Calculations on Be2(BO3)F [R32] with r2SCAN yield a mass per unit volume of 2.24 g/cm3, an E_hull (compound itself excluded from the hull) of -54 meV/atom and an atomization energy per atom of 6.32 eV atom⁻¹.

With PBEsol, we obtain for Zr₆MnCo₁₂ZnAl₆ [#148] a mass per unit volume of 7.13 g/cm3, an E_hull (compound itself excluded from the hull) of 69 meV/atom and a density of states at the Fermi energy of 0.24 per eV per atom.

With r2SCAN, we obtain for SrCaTi2O6 [R3] a mass per unit volume of 4.55 g/cm3 and an atomization energy per atom of 6.46 eV atom⁻¹.

Calculations on Ta5As4Se [P-6m2] with r2SCAN yield a mass per unit volume of 12.25 g/cm3, an E_hull (compound itself excluded from the hull) of 62 meV/atom, an atomization energy per atom of 5.98 eV atom⁻¹ and a density of states at the Fermi energy of 0.30 per eV per atom.

Calculations on PdMoO₄ [#65] with r²SCAN+U yield a mass per unit volume of 6.64 g/cm3, an E_hull (compound itself excluded from the hull) of 133 meV/atom and a density of states at the Fermi energy of 0.14 per eV per atom.

Calculations on PtTe₈ [#69] with r²SCAN+rVV10 yield a mass per unit volume of 7.37 g/cm3, an E_hull (compound itself excluded from the hull) of 45 meV/atom, an atomization energy per atom of 2.97 eV atom⁻¹ and a density of states at the Fermi energy of 0.25 per eV per atom.

With r²SCAN+rVV10, we obtain for Hg₂TeF₅ [#5] a mass per unit volume of 6.72 g/cm3, an E_hull (compound itself excluded from the hull) of 30 meV/atom, an atomization energy per atom of 2.77 eV atom⁻¹ and a density of states at the Fermi energy of 0.03 per eV per atom.

With r²SCAN+rVV10, we obtain for Y₉Bi₂Te₈ [#166] a mass per unit volume of 6.34 g/cm3, an E_hull (compound itself excluded from the hull) of 58 meV/atom, an atomization energy per atom of 4.86 eV atom⁻¹ and a density of states at the Fermi energy of 0.38 per eV per atom.